{"compound": "amorphous InGaZnO4 of low density (5.24 g/cm³)", "system": "O atom (bonded to 1 Ga and 3 Zn; 3.66 Å from the defect) at interstitial H (charge -1; as H on metal; nearest metals Zn at 1.6 Å, Zn at 1.7 Å, Ga at 3.0 Å, In at 3.1 Å and Zn at 3.1 Å)", "method": "LAK on r2SCAN geometries", "remark": "such values missed their lab check; a learned potential made the glass; usually not the lowest form at this charge; includes a lasting rearrangement of the glass", "¹⁷O C_Q [MHz]": -1.85}